Formula  Symmetry  System  Method  Average nearest-neighbor distance [angstrom]  Extent of the slab's atomic coordinates along the surface normal [angstrom]  Shortest interatomic distance d_min [angstrom]
Ti4CoBi2  I4/mcm  (101) surface, 6.5 Å film  GGA-PBEsol  2.472  5.721  2.181
ScCoPtGa  F-43m  (110) facet, 4.3 Å thick layer  GGA-PBEsol  2.447  2.603  2.367
BaV2O6  C2/m  (010) surface, 5.6 Å film  GGA-PBEsol  1.780  5.424  1.629
VFePtPd  I-4m2  (100) facet, 3.8 Å thick layer  r²SCAN  2.538  2.242  2.470